First-principles data

Compound	Symmetry	System	Method	Volume per atom [A^3/atom]
tin arsenide (Sn$_3$As$_4$)	P$\bar{4}$3m	-	PET-OMat-S (machine-learned potential)	29
tin tungsten oxide (SnWO$_5$)	Amm2	-1% biaxial strain in the (010) plane	DFT (PBEsol)	14
gallium tin carbide (GaSnC$_2$)	R$\bar{3}$m	at 7.5 GPa	r2SCAN meta-GGA	11
gold aluminum chloride (AuAlCl$_4$)	C2/m	-	PBE+D3(BJ)	23